{"formula": "TeO3", "sg": "R-3c", "xc": "HSE06+BSE", "n_BSE(589 nm)": 2.205}
{"formula": "LaBiAl2O6", "sg": "P4/mmm", "xc": "HSE06+BSE", "n_BSE(589 nm)": 2.473}